[HSE06] LaAcAl2O6 (Fm-3m): calculated least direct gap = 5.20 eV, calculated band gap with spin-orbit coupling = 5.04 eV, density = 7.72 g/cm³, energy above competing phases = 10 meV/atom